Calculated properties

formula, case, theory, remark, result
reaction Ru(Cp)* → Ru* + (Cp)* on Ru(10-15), -, RPBE//rev-vdW-DF2, this method puts whole depositions too far uphill, ΔE of reaction with adsorbates at infinite separation 0.40 eV
"surface reaction SiClN(CH₃)₂_ads → N(CH₃)₂_ads + SiCl_ads on tetragonal MoSi₂(112), Si termination", -, rev-vdW-DF2, not checked against measurements; the surface itself rearranges, ΔE of reaction with adsorbates at infinite separation 0.06 eV
hydroxylated m-HfO₂(001) (7.6 bridging OH nm⁻²), "etch step HBr(g) → Br (on 1 Hf) + H (on 1 O) (HBr splitting its H-Br bond, starting over Hf and O), 1.06 nm² cell", RPBE//r²SCAN+rVV10, not checked against measurements, reaction energy referenced to the separated reactants -0.74 eV
amorphous SiO₂ with 4.1 OH/nm², "reaction O-[C5H13O2Si]* + MoF6 → O-MoF5* + [C5H13O2Si]F at a full inhibitor layer of trimethoxy(propyl)silane (bound by Si(nPr)(OMe)3 + H* → SiC5H13O2* + CH4O; 2.8 per nm²), 1.45 nm² cell", r²SCAN+rVV10, not checked against measurements; one patch of a glass that a learned potential made; the slab has a lower form, "ΔE_rxn (separated reactants → adsorbed products) -0.10 eV; reaction energy including product desorption, relative to the separated reactants 0.22 eV"
the reaction Al(C2H5)3Cl* + Ti(N(CH3)2)2Cl* → Ti(N(CH3)2)2(C2H5)Cl* + Al(C2H5)2Cl* on Al-terminated γ-TiAl(110), -, rev-vdW-DF2, this method puts whole depositions too far uphill, ΔE of reaction with adsorbates at infinite separation -0.41 eV
"fluorinated α-Al₂O₃(0001), θ(F) = 15.3 nm⁻²", "ligand transfer F* + HCOOH → HCOO* + HF, which hands HCOO to a top Al atom (originally bonded to 3 O and 3 F), 1.37 nm² cell", r²SCAN+rVV10, not checked against measurements; the ligand ends on another atom, reaction energy at infinite separation of both reactants and products 0.69 eV
clean tungsten (110) surface, "reaction HfCl4 → HfCl3* + Cl* at a full inhibitor layer of butylamine (bound by BuNH2 → C4H10N* + ½ H2; 6.1 per nm²), 1.48 nm² cell", rev-vdW-DF2//r²SCAN+rVV10, not checked against measurements, ΔE_rxn (separated reactants → adsorbed products) 1.81 eV
reaction Rh(C2H4)2(Cp)* + O* → Rh(cyclo[CCHCHCHCH])(C2H4)2* + OH* on Rh(111), -, RPBE//rev-vdW-DF2, this method puts whole depositions too far uphill, ΔE of reaction with adsorbates at infinite separation -0.62 eV
the reaction SiHCl* → SiCl* + H* on Si-terminated PtSi(011) (axes b < a < c), -, rev-vdW-DF2, not checked against measurements, ΔE of reaction with adsorbates at infinite separation -0.47 eV
clean copper (111) surface, "reaction AlH3(NMe3) → AlH2(NMe3)* + H* (AlH3(NMe3) = trihydrido(trimethylamine)aluminium), 0.88 nm² cell", rev-vdW-DF2//r²SCAN+rVV10, not checked against measurements, "reaction energy before product desorption, relative to the separated reactants, with the surface annealed -1.67 eV"
dissociation of adsorbed CH₂NH₂ into CH₂NH* and H* on Si-terminated C54 TiSi₂(111), -, r²SCAN+rVV10//rev-vdW-DF2, not checked against measurements, ΔE of reaction with adsorbates at infinite separation -0.32 eV
Mo(NH₂)(HF)F₂* dissociation to Mo(NH₂)F₂* + HF* on β-Mo₂N(001) (Mo/N termination), -, rev-vdW-DF2, this method puts whole depositions too far uphill, ΔE of reaction with adsorbates at infinite separation -0.16 eV
reaction BC* → B* + C* on Ru/Si-terminated CsCl-type RuSi(110), -, optB88-vdW//rev-vdW-DF2, not checked against measurements; the surface itself rearranges, ΔE of reaction with adsorbates at infinite separation 0.74 eV
amorphous MoO3 with 4.1 OH per nm² (a model of molybdenum's native oxide), "reaction O-H* + HfCpCl3 → O-HfCl3* + CpH (HfCpCl3 = trichloro(cyclopentadienyl)hafnium), 1.46 nm² cell", r²SCAN+rVV10, not checked against measurements; one patch of a glass that a learned potential made, "ΔE_rxn (separated reactants → adsorbed products) -0.52 eV; reaction energy including product desorption, relative to the separated reactants -0.06 eV; energy of the separated products relative to the separated reactants, with surface annealing -0.37 eV; desorption energy of the gaseous by-product 0.46 eV"
"H-transfer step from adsorbed (CH₃)₃CN to the Mo(110) surface, (CH₃)₃CN* → CH₃C(CH₂)(CH₃)N* + H*", -, r²SCAN+rVV10//rev-vdW-DF2, not checked against measurements, ΔE of reaction with adsorbates at infinite separation -0.32 eV
the reaction Ni(EtCp)2* + H* → Ni(EtCp)* + EtCpH* on Ni-terminated δ-Ni2Si(100) (axes b < a < c), EtCpH: 1-ethylcyclopentadiene, r²SCAN+rVV10//rev-vdW-DF2, this method puts whole depositions too far uphill, ΔE of reaction with adsorbates at infinite separation -2.98 eV
elementary step CH₃N(CH₃)CH₂CN(CH₃)CH₃* → CH₃N(CH₃)CH₂C* + N(CH₃)₂* on NiAl(110) with mixed Al/Ni termination, -, r²SCAN+rVV10//rev-vdW-DF2, not checked against measurements, ΔE of reaction with adsorbates at infinite separation -0.22 eV
"Si(100)-(2×1), with one H on each dimer atom", "reaction AsH3 → AsH2* + H* (opening one of the surface's Si-Si bonds), 1.18 nm² cell", rev-vdW-DF2//r²SCAN+rVV10, not checked against measurements, ΔE_rxn (separated reactants → adsorbed products) -0.43 eV
"OH-covered Cu₂O(100) (5.6 bridging OH per nm²), a model for native Cu oxide", "reaction MoCp2H2 → MoH(C5H5)2* + H* (MoCp2H2 = bis(cyclopentadienyl)dihydridomolybdenum), 1.43 nm² cell", rev-vdW-DF2//r²SCAN+rVV10, not checked against measurements, "reaction energy before product desorption, relative to the separated reactants, with the surface annealed -0.71 eV"
bare anatase TiO2(101), "etch step *TiCl + HCl(g) → *TiCl-Cl + H (on 1 O) (HCl splitting its H-Cl bond; once the site has reacted with 1 HCl), 1.16 nm² cell", rev-vdW-DF2//r²SCAN+rVV10, not checked against measurements; other bonds change too; the product isn't quite the equation's, reaction energy referenced to the separated reactants -0.95 eV
the reaction SiHBr2* → SiHBr* + Br* on Si-terminated NbSi2(10-12), -, r²SCAN+rVV10//rev-vdW-DF2, not checked against measurements, ΔE of reaction with adsorbates at infinite separation -0.91 eV
reaction Ta(CH3NCH2)(N(CH3)2)* → Ta(N(CH3)2)* + CH3NCH2* on N-terminated ε-TaN(10-11), -, optB88-vdW//rev-vdW-DF2, this method puts whole depositions too far uphill, ΔE of reaction with adsorbates at infinite separation 0.00 eV
Al(Me-amd)I2(ads) → AlI₂(ads) + Me-amd(ads) on Al₃Sc(111) (Al/Sc-terminated), "Me-amd: N,N'-dimethylacetamidinate", r²SCAN+rVV10//rev-vdW-DF2, this method puts whole depositions too far uphill; an adsorbate has partly split, ΔE of reaction with adsorbates at infinite separation 0.23 eV
amorphous Si3N4 with 4.3 NH2 and 4.3 NH per nm², "reaction N-H* + Mo(NtBu)2(NMe2)2 → N-Mo(NtBu)2(NMe2)* + HNMe2 (Mo(NtBu)2(NMe2)2 = bis(tert-butylimido)bis(dimethylamido)molybdenum) at a full inhibitor layer of acetylacetone (enol) (bound by Hacac + NH2* → C5H7O2* + NH3; 3.4 per nm²), less one molecule per cell,, 1.16 nm² cell", ωB97M-V//r²SCAN+rVV10, not checked against measurements; its edge-sharing tetrahedra may be unusually reactive; one patch of a glass that a learned potential made; the slab has a lower form, "ΔE_rxn (separated reactants → adsorbed products) 1.57 eV; reaction energy including product desorption, relative to the separated reactants 1.20 eV"
the reaction IrO(CH2CHCHCH2)* → Ir(CH2CHCHCH2)* + O* on Ir(111), -, rev-vdW-DF2, this method puts whole depositions too far uphill, ΔE of reaction with adsorbates at infinite separation 0.01 eV
reaction Co(iPr-amd)* → Co(CH3CH(CH2)NC(CH3)NCH(CH3)CH3)* + H* on Co(0001), "iPr-amd: N,N'-diisopropylacetamidinate", RPBE//rev-vdW-DF2, this method puts whole depositions too far uphill, ΔE of reaction with adsorbates at infinite separation 0.16 eV